With r2SCAN meta-GGA, we obtain for Cl substituting for Ni at the Σ5 (310)[001] symmetric tilt grain boundary in NiAl with the CsCl structure (preferred segregation site, areal solute density 1/0.78 nm⁻²) a nearest Ni neighbor distance of the Cl solute of 2.16 Å, a nearest Al neighbor distance of the Cl solute of 2.35 Å and a Voronoi cell volume of the Cl solute of 14.9 Å³.
Calculations on Cl substituting for Si at the (101) twin boundary in MnP-type NiSi (most stable site, one solute atom per 1.01 nm²) with r2SCAN meta-GGA yield a nearest Ni neighbor distance of the Cl solute of 2.24 Å, a nearest Si neighbor distance of the Cl solute of 3.03 Å, a Bader charge of the Cl solute of -0.54 e and a Voronoi cell volume of the Cl solute of 15.0 Å³.